Simulation summary

With HSE06@PBE, we obtain for ordered W0.25Mo0.75SSe in Pm ((001) in-plane biaxial strain of -2%) a calculated smallest direct gap of 1.487 eV.
Calculations on ordered In0.6Al0.4As in Cm with SevenNet-0 (machine-learned potential) yield a Hill-averaged shear modulus G_H of 21.84 GPa, a VRH-averaged elastic modulus E of 57.26 GPa, a Poisson's ratio ν_H in the Hill approximation of 0.311, a theoretical Vickers hardness (H_v, empirical model) of 3.298 GPa, a polycrystalline longitudinal sound velocity of 4.093 km/s and an aggregate shear-wave velocity V_S of 2.144 km/s.
Calculations on TiSiO4 in Cmmm with LDA yield a hole eff. mass (directional harmonic avg.) of 1.725 m_0, a Hill-averaged shear modulus G_H of 154.8 GPa, a VRH-averaged elastic modulus E of 391.2 GPa, a Poisson's ratio ν_H in the Hill approximation of 0.264 and a polycrystalline longitudinal sound velocity of 10.54 km/s.
With PBE, we obtain for ordered CuIn0.5Al0.5O2 in P-3m1 (remark: doubtful) a static relative permittivity of 9.9.
Calculations on LaIn3 in Pm-3m with r2SCAN yield a Poisson's ratio ν_H in the Hill approximation of 0.264, a polycrystalline longitudinal sound velocity of 3.595 km/s, an aggregate shear-wave velocity V_S of 2.036 km/s and a Debye temperature from elastic wave velocities of 224.5 K. Experiment gives it a Debye temperature of 168.5 K (calorimetric, from lattice specific heat above 20 K).
With MACE-MPA-0 (machine-learned potential), we obtain for ZrS2 in I-42d a volume of 30.8 Å^3/atom.
With GFN1-xTB (tight binding), we obtain for In5B2P4As3 in R3m a lowest optical-branch frequency at the BZ center (negative for an imaginary mode) of -46.11 cm⁻¹.
Calculations on MoReO6 in P4mm with r2SCAN (remark: without LO-TO splitting) yield a top zone-centre optical mode of 947 cm⁻¹.